DFT results

Crystal; Space group; Case; Theory; Remark; Result
a-Ga2O3; -; "O atom (of a hydroxyl; neighbours Ga at 2.00 Å (which has 6 O), Ga at 2.00 Å (5 O), Ga at 2.32 Å (5 O); H at 1.006 Å; 1.01 Å from the defect) at interstitial H (charge +1; as a hydroxyl; nearest metals Ga at 2.4 Å, Ga at 2.5 Å, Ga at 2.6 Å, Ga at 2.6 Å and Ga at 2.7 Å), broadening of 1 eV, energy axis shifted so the ZnO peak matches experiment"; r²SCAN with a full core hole; "such values missed their lab check; a learned potential made the glass"; "onset of the O K-edge absorption (where the cross-section reaches 0.25 Mb) 533.90 eV; centroid of the O K-edge absorption (over 528 to 548 eV) 539.82 eV; peak energy of the O K-edge absorption (1st of 2 peaks) 535.2 eV; peak energy of the O K-edge absorption (2nd of 2 peaks) 538.9 eV"
thermal ALD of TiSi2 on Si-terminated C54-TiSi2(111) from TiCpCl3, then SiH3N(CH3)2; -; doses: 10 Pa for 2 s then 100 Pa for 10 s, with 5 s purges; a mean-field microkinetic model on rev-vdW-DF2 (worse than guessing on published processes); "this model missed its lab check; the model has no sink for the precursor's carbon, so any that stays limits growth; saturation is unsure, as dense layers rebuild the surface; no growth of TiSi2, with solid SiC favoured; that may be false, as this functional puts deposition too far uphill"; "net Si growth per cycle (100 °C) 0.00 atoms/nm²; net Ti growth per cycle (100 °C) 0.00 atoms/nm²; net Si growth per cycle (200 °C) 0.00 atoms/nm²; net Ti growth per cycle (200 °C) 0.00 atoms/nm²; net Si growth per cycle (300 °C) 0.00 atoms/nm²; net Ti growth per cycle (300 °C) 0.00 atoms/nm²"
AlZr; Cmcm, no. 63; V_Zr defect; r2SCAN; "not checked against measurements; its lowest form is Al vacancy plus Al on Zr's site; uses lower magnetic states in which it wasn't relaxed"; "migration volume (along c) 8.8 Å³; Vineyard attempt frequency (along c) 1.1 THz; magnitude of the saddle's imaginary frequency (along c) 2.0 THz"
gaseous BH2(NEt2); -; name: (diethylamino)borane; B2GP-PLYP-D3(BJ)//ωB97X-D3(BJ); -; vertical ionization energy 9.34 eV
the gas-phase reaction AsH2(vinyl) → AsH + C2H4; -; -; transition-state theory on PBE0-D3(BJ); "not checked against measurements; the products need a change of spin"; "log10 of the high-pressure rate constant in s⁻¹ (200 °C) -4.6; log10 of the high-pressure rate constant in s⁻¹ (300 °C) -1.5; log10 of the high-pressure rate constant in s⁻¹ (400 °C) 0.8"
body-centered cubic Nb; -; (110) surface orientation, [1-11] transport direction, no grain boundaries, purely diffuse surface scattering; r²SCAN + a Boltzmann size-effect model; the phonons aren't converged; "thin-film resistivity at 295 K (5 nm thick) 23.0 μΩ cm; thin-film resistivity at 295 K (10 nm thick) 21.2 μΩ cm; thin-film resistivity at 295 K (20 nm thick) 20.4 μΩ cm"
the reaction BH2* → BH* + H* on Ni(111); -; -; harmonic transition-state theory on optB88-vdW//rev-vdW-DF2; the same calculation in rev-vdW-DF2 missed its lab check on barriers; "log10 of the forward rate constant in s⁻¹ (200 °C) 12.2; log10 of the forward rate constant in s⁻¹ (300 °C) 12.4; log10 of the forward rate constant in s⁻¹ (400 °C) 12.5; log10 of the backward rate constant in s⁻¹ (300 °C, per site at unit coverages) 10.4"
TiN(111), with a full layer of O in the places of the next N; -; -; PBEsol ΔSCF on r²SCAN+rVV10 geometries; "its lab check passed, but had no case like this; an idealized termination"; core-level N 1s binding energy (interior line, in the bulk, from the Fermi level, calibrated to one measured line) 397.43 eV
gas-phase dissociative ionization e⁻ + MoCl3(OiPr) → MoCl2(OiPr) + Cl⁺ + 2 e⁻; -; -; B2GP-PLYP-D3(BJ)//ωB97X-D3(BJ); not checked against measurements; thermochemical threshold energy at 0 K 16.38 eV
gas-phase dissociative electron attachment e⁻ + Ir(dmae) → Ir⁻ + dmae; -; dmae: 2-dimethylaminoethoxo; r²SCAN-D4//ωB97X-D3(BJ); not checked against measurements; thermochemical threshold energy at 0 K 1.66 eV
a-InGaZnO4; -; "Zn atom (neighbours O at 1.95, 1.96 and 2.00 Å; H at 1.63 Å; nearest metal Ga at 2.95 Å; 1.63 Å from the defect) at an O vacancy holding two H (charge 0; as two H on metals; the missing O was bonded to 2 Ga and 1 Zn; nearest metals Ga at 1.9 Å, Zn at 2.1 Å, Ga at 2.5 Å, Ga at 3.1 Å and Zn at 3.4 Å)"; HSE06 ΔSCF on r²SCAN geometries; "not checked against measurements; a learned potential made the glass"; core-level Zn 2p binding-energy shift (relative to its element's mean in the defect-free film) 0.03 eV
interstitial H near the interfaces of HfO2 on an interfacial SiO2 layer on Si(001); -; 6.5 Å into Si from interface 1, upper Si(001)/SiO2 interface, 2 Si bonds at q = +1, 1 Si bonds at q = -1; HISS; "one site in one model; shallow levels aren't counted; its depth differs with its charge"; "stable charge with the Fermi level at the VBM of Si 1 e; stable charge with the Fermi level at the CBM of Si -1 e"